rhombohedral Al3VZr2 (R-3m) / hybrid DFT (HSE06) / lowest zone-centre optic mode frequency (negative when imaginary): 137.7 1/cm
orthorhombic Be3MgS2Te2 (Amm2) / DFT (r2SCAN) / lowest zone-centre optic mode frequency (negative when imaginary): 61.92 1/cm
orthorhombic CW (Cmcm) / DFT (PBEsol) / lowest zone-centre optic mode frequency (negative when imaginary): 101.1 1/cm
Ti4Co3Cu (Pmmm), +4.5% shear strain between [100] and [010] / EAM (force field) / lowest zone-centre optic mode frequency (negative when imaginary): 19.33 1/cm
cubic CuMgYZn (F-43m), fixed MgScCuZn cell / HISS / lowest zone-centre optic mode frequency (negative when imaginary): 122.4 1/cm
orthorhombic Ca2Ga4Sr (Immm), biaxial ε_∥ = +1.2%, (001) plane / DFT (PBEsol) / lowest zone-centre optic mode frequency (negative when imaginary): 64.20 1/cm
orthorhombic TaW3 (Immm), biaxial ε_∥ = +1%, (001) plane / DFT (r2SCAN) / lowest zone-centre optic mode frequency (negative when imaginary): 154.0 1/cm
rhombohedral Ba2BiO6Sc (R-3) / DFT (PBEsol) / lowest zone-centre optic mode frequency (negative when imaginary): 15.44 1/cm / average high-frequency dielectric constant: 5.181 / directionally averaged long-wavelength refractive index: 2.276
WTiS2Se2 (P-6m2), on the lattice of WNbS2Se2 / r2SCAN+D3(BJ) / lowest zone-centre optic mode frequency (negative when imaginary): 22.49 1/cm
rhombohedral ordered Ga0.5Al0.5P (R3m), (0001) biaxial strain, ε_∥ = +1.5%, ε_⊥ = 0 / GFN1-xTB (tight binding) / lowest zone-centre optic mode frequency (negative when imaginary): 83.62 1/cm
Ba2SrH3O3Br3 (R3), -1% uniaxial strain along [11-20] / DFT (r2SCAN) / lowest zone-centre optic mode frequency (negative when imaginary): 40.58 1/cm / average high-frequency dielectric constant: 3.031 / directionally averaged long-wavelength refractive index: 1.741
hexagonal ordered Ge0.25Si0.75 (P-6m2), fixed SnSi3 cell / hybrid DFT (HSE06) / lowest zone-centre optic mode frequency (negative when imaginary): 77.74 1/cm
N (P63/mmc) / rev-vdW-DF2 / lowest zone-centre optic mode frequency (negative when imaginary): -51.75 1/cm
cubic Cr4TaTi (F-43m), biaxial ε_∥ = -2%, (110) plane / DFT (PBEsol) / lowest zone-centre optic mode frequency (negative when imaginary): 175.4 1/cm
NbCoSi (F-43m), +4.5% uniaxial strain along [111] / DFT (PBEsol) / lowest zone-centre optic mode frequency (negative when imaginary): 263.3 1/cm
CsRbGe2F6 (Pm) / PBE0-1/3+SOC / lowest zone-centre optic mode frequency (negative when imaginary): 37.24 1/cm
trigonal Bi2O2S (P-3m1), biaxial ε_∥ = -1%, (0001) plane / hybrid DFT (HSE06) / lowest zone-centre optic mode frequency (negative when imaginary): 68.40 1/cm
monoclinic Cd3S3TeZn (Pm), (010) biaxial strain, ε_∥ = +1%, ε_⊥ = 0 / DFT (PBEsol) / lowest zone-centre optic mode frequency (negative when imaginary): 42.91 1/cm
orthorhombic B2Ru (Pmmn), biaxial ε_∥ = -1%, (100) plane / MACE-MPA-0 (machine-learned potential) / lowest zone-centre optic mode frequency (negative when imaginary): 158.3 1/cm
Zn3WN4 (I-42m) / DFT (LDA) / lowest zone-centre optic mode frequency (negative when imaginary): 144.3 1/cm
monoclinic Ca6S5Se (C2/m), under uniaxial strain of -3% in the [100] direction / DFT (r2SCAN) / lowest zone-centre optic mode frequency (negative when imaginary): 128.7 1/cm / average high-frequency dielectric constant: 4.712 / directionally averaged long-wavelength refractive index: 2.171
AuAgIn2 (Pm) / SevenNet-0 (machine-learned potential) / lowest zone-centre optic mode frequency (negative when imaginary): 35.42 1/cm
LaNiZnGa (R3m) / DFT (PBEsol) / lowest zone-centre optic mode frequency (negative when imaginary): 93.82 1/cm / basal-plane resistivity due to electron-phonon scattering at 300 K: 60.59 μΩ-cm / e-ph resistivity at 300 K (I ∥ c): 161.8 μΩ-cm / electron-phonon coupling constant λ: 1.271 / electron mean free path λ (300 K): 2.433 nm
rhombohedral BeCd2HgS4 (R3m) / B3LYP / lowest zone-centre optic mode frequency (negative when imaginary): 27.05 1/cm